DFT results

Within WC, BaGa2Ge2 (100) (space group I4/mmm) (4.5 Å thin film) is found to have a density of states within about 0.2 eV of the Fermi level of 0.353 states/eV per atom.

Within DFT (r2SCAN), L21 GdPd2In (110) (7.1 Å thin film) is found to have a density of states within about 0.2 eV of the Fermi level of 0.566 states/eV per atom, a spin polarisation near the Fermi level of -7.24 % and a largest spin moment on one atom of 6.871 μB.

Hf3Co2NiSi3 (11-20) (space group P3m1) (5.9 Å thin film) was studied in r2SCAN+rVV10, where its density of states within about 0.2 eV of the Fermi level equals 0.823 states/eV per atom.

Within PBEsol+SOC, bcc Fe (space group Im-3m) is found to have a density of states within about 0.2 eV of the Fermi level of 0.949 states/eV per atom, a largest spin moment on one atom of 2.069 μB and a largest orbital moment on one atom, in size of 0.044 μB. When Fe (Im-3m) is measured, the ordered moment is 2.2 μB (bcc, for Fe, 0 K, neutron diffraction).

YZr2Ga (110) (space group Cmcm) (12.5 Å thin film) was studied in SCAN+rVV10, where its density of states within about 0.2 eV of the Fermi level equals 1.067 states/eV per atom.

NiAgCu4 (space group P-3m1) was studied in vdW-DF-C09, where its density of states within about 0.2 eV of the Fermi level equals 0.464 states/eV per atom, its spin polarisation near the Fermi level equals -10.83 % and its largest spin moment on one atom equals 0.190 μB.

Within vdW-DF3-opt2, a slab model of the (100) surface of HfZrMo (~8 Å thick, outermost Zr replaced by Nb) is found to have a density of states within about 0.2 eV of the Fermi level of 1.262 states/eV per atom.

LaIrAl2 (space group Cmcm) was studied in vdW-DF-C09, where its density of states within about 0.2 eV of the Fermi level equals 0.698 states/eV per atom.

A slab model of the (001) surface of PdAu2Cu2Zn2 (roughly 12 angstroms thick, using the ordered phase's crystallographic axes, outermost gold atoms replaced by silver) was studied in hybrid DFT (HSE06) (remark: doubtful), where its density of states within about 0.2 eV of the Fermi level equals 0.225 states/eV per atom.

Within r2SCAN+D3(BJ), Nb3Ge2 (100) (space group P4/mbm) (3.4 Å thin film) is found to have a density of states within about 0.2 eV of the Fermi level of 0.941 states/eV per atom.

Hf2CN (110) (space group P4/nmm) (11.4 Å thin film) was studied in AM05, where its density of states within about 0.2 eV of the Fermi level equals 0.189 states/eV per atom.

PtVMoSe6 (space group Cm) was studied in r2SCAN+rVV10+SOC, where its density of states within about 0.2 eV of the Fermi level equals 0.306 states/eV per atom.